RbAg2AuSe2 in C2/m / DFT (PBEsol) / longitudinal acoustic velocity (polycrystalline average) 2.008 km s⁻¹ / v_t (polycrystal) 1.153 km s⁻¹ / Debye temperature from elastic constants 123.8 K
YFeF₆ in Fm3̄m, No. 225 / PET-OMat-S (machine-learned potential) / longitudinal acoustic velocity (polycrystalline average) 6.626 km s⁻¹ / v_t (polycrystal) 3.467 km s⁻¹ / Debye temperature from elastic constants 443.0 K
NbVAu in Cmmm, No. 65 / hybrid DFT (HSE06) / longitudinal acoustic velocity (polycrystalline average) 4.885 km s⁻¹ / v_t (polycrystal) 2.383 km s⁻¹ / Debye temperature from elastic constants 316.4 K
Sr₄O₃ in P4̄3m, No. 215 / AM05 / longitudinal acoustic velocity (polycrystalline average) 4.199 km s⁻¹ / v_t (polycrystal) 1.876 km s⁻¹ / Debye temperature from elastic constants 213.2 K
GaAl₃AsPSb₂ in Cm, No. 8 / PET-OMat-S (machine-learned potential) / longitudinal acoustic velocity (polycrystalline average) 5.011 km s⁻¹ / v_t (polycrystal) 2.866 km s⁻¹ / Debye temperature from elastic constants 320.2 K
Al3InAsSb3 in Cm / DFT (r2SCAN) / longitudinal acoustic velocity (polycrystalline average) 4.673 km s⁻¹ / v_t (polycrystal) 2.651 km s⁻¹ / Debye temperature from elastic constants 285.6 K
Mn₃Ge in Pm3̄n, No. 223 / hybrid DFT (HSE06) (remark: doubtful) / longitudinal acoustic velocity (polycrystalline average) 4.745 km s⁻¹ / v_t (polycrystal) 2.888 km s⁻¹ / Debye temperature from elastic constants 373.5 K
ScFeIrRh in F-43m / PET-OMat-S (machine-learned potential) / longitudinal acoustic velocity (polycrystalline average) 4.905 km s⁻¹ / v_t (polycrystal) 2.445 km s⁻¹ / Debye temperature from elastic constants 329.3 K